Simulation summary

Pb4Cd2S3Se3 [C2/m], +0.75% uniaxial strain along [010]
functional: r2SCAN
volume per atom: 26.0 A^3/atom

Hf2TaSe4Te2 [P3m1], -0.5% uniaxial strain along [1-100]
functional: vdW-DF-cx
electronic density of states near the Fermi level (within about 0.2 eV): 0.379 states/eV per atom

BaSi6N8O [Imm2]
functional: r2SCAN+rVV10+SOC
calculated min. direct gap: 4.859 eV

Ti4AlC2As [P-6m2]
functional: r2SCAN
resistivity ρ at 300 K: 33.7 μΩ·cm

HgBa$_2$O$_3$ [R-3m]
functional: r2SCAN
remark: doubtful: two programs disagree under PBEsol
m$_e$*: 0.83 m_0

CsRbTeF6 [P3], -1% biaxial strain in the (0001) plane
functional: PBEsol
strain energy: 0.429 meV per atom
average in-plane stress (tensile positive): -0.360 GPa

Mg$_2$SeS [P4/mmm], 3:3 superlattice
functional: PBEsol
volume per atom: 18.8 A^3/atom

Pb$_2$BaO$_3$ [Immm]
functional: HSE06
D$_{calc}$: 8.826 g cm⁻³
average nearest-neighbour interatomic distance: 2.613 Å
a-axis length: 3.753 Å
b lattice parameter: 5.319 Å
unit cell dimension c: 11.30 Å
⟨d$_{NN}$⟩ (Pb site, 6-fold coordination): 2.642 Å